* PbBi2Te4/Bi2Se3 van der Waals heterostructure: r2SCAN+rVV10 with HSE06 band edges (remark: this method failed a lab check: barrier for holes) VBM of Bi2Se3 relative to PbBi2Te4 -0.690 eV
* film of Ag(100) (Fm-3m) on PrScO3(101) (Pnma), fit 3: r2SCAN+rVV10 with HSE06 band edges (remark: this method failed a lab check: a barrier's change between two metals on one substrate; 4f levels left out) electron barrier height 3.27 eV, hole barrier height 2.79 eV
* ZrSe3(001) (P2_1/m) covered by SrN2O6(110) (Pa-3): r2SCAN+rVV10 with HSE06 band edges VBM of SrN2O6 relative to ZrSe3 -2.94 eV, CBM of SrN2O6 relative to ZrSe3 1.90 eV
* AlP(100) (F-43m) covered by MgGeP2(100) (I-42d), fit 2: r2SCAN+rVV10 with HSE06 band edges VBM of MgGeP2 relative to AlP 0.260 eV, CBM of MgGeP2 relative to AlP 0.0800 eV
* Fdd2 Au2O3(110) on Pnma CsPbBr3(010): r2SCAN+rVV10 work of separation (WoS) 1.50 J m⁻², minimum distance across the interface d_min 2.17 Å, potential step due to the interface dipole -0.516 eV
* ZnGa2Se4(100) (I-4) with a Nb(110) (Im-3m) overlayer: r2SCAN+rVV10 (remark: this method failed a lab check: work of separation) work of separation (WoS) 2.06 J m⁻²
* SiO2(10-10) (P3_221) with a Gd3GaO6(110) (Cmc2_1) overlayer: r2SCAN+rVV10 minimum distance across the interface d_min 1.61 Å
* KZnF3(100) (Pm-3m) with a SrO(100) (Fm-3m) overlayer: r2SCAN+rVV10 work of separation (WoS) 1.05 J m⁻², minimum distance across the interface d_min 2.06 Å, potential step due to the interface dipole -2.18 eV
* β-Al1.5Ga0.5O3/β-AlGaO3 interface on a (001) β-AlGaO3 substrate: a dielectric-dependent hybrid+SOC (remark: this method failed a lab check: barrier for holes) VBM of β-Al1.5Ga0.5O3 relative to β-AlGaO3 -0.181 eV
* CdS0.125Te0.875/Cd0.5Mg0.5Te interface on a (001) CdTe substrate: HSE06+SOC CBM of Cd0.5Mg0.5Te relative to CdS0.125Te0.875 0.676 eV, VBM of CdS0.125Te0.875 relative to Cd0.5Mg0.5Te 0.274 eV, calculated band gap Eg of CdS0.125Te0.875 1.10 eV, calculated band gap Eg of Cd0.5Mg0.5Te 2.05 eV
* film of PdSb2(110) (Pa-3) on ZnS(110) (F-43m): r2SCAN+rVV10 with HSE06 band edges (remark: this method failed a lab check: a barrier's change between two metals on one substrate) electron barrier height 1.49 eV, hole barrier height 1.91 eV
* Au(111) (Fm-3m) with a Cr2AlC(0001) (P6_3/mmc) overlayer, fit 2: r2SCAN+rVV10 work of separation (WoS) 3.64 J m⁻², minimum distance across the interface d_min 2.54 Å, contact potential difference (CPD) -0.524 eV
* Zn2SnO4(001) (Imma) [spinel (100)] covered by MgF2(110) (P4_2/mnm): r2SCAN+rVV10 with HSE06 band edges VBM of MgF2 relative to Zn2SnO4 -3.27 eV, CBM of MgF2 relative to Zn2SnO4 3.54 eV
* P4/mmm MnIr(110) on Pm-3m TmMg(110), fit 4: r2SCAN+rVV10 work of separation (WoS) 3.63 J m⁻², minimum distance across the interface d_min 2.58 Å, contact potential difference (CPD) 1.07 eV
* AlN(0001)B (P6_3mc) with a CoSn2(100) (I4/mcm) overlayer, fit 2: r2SCAN+rVV10 (remark: this method failed a lab check: work of separation) work of separation (WoS) 1.90 J m⁻²
* AlInAs2(001) (P-4m2) [zincblende (100)] covered by CaSe(100) (Fm-3m): r2SCAN+rVV10 with HSE06 band edges VBM of CaSe relative to AlInAs2 -1.22 eV, CBM of CaSe relative to AlInAs2 0.232 eV